DFT results

Calculations on an O atom (bonded to 2 In and 1 Ga; 2.60 Å from the defect) at interstitial H (charge +1; as a hydroxyl; nearest metals Ga at 2.5 Å, In at 2.7 Å, Zn at 3.0 Å, In at 3.2 Å and Ga at 3.6 Å) in amorphous InGaZnO4 quenched at 270 K/ps with HSE06 on r²SCAN geometries (remark: such values missed their lab check; a learned potential made the glass) yield a ¹⁷O quadrupole coupling constant (C_Q) of 5.46 MHz.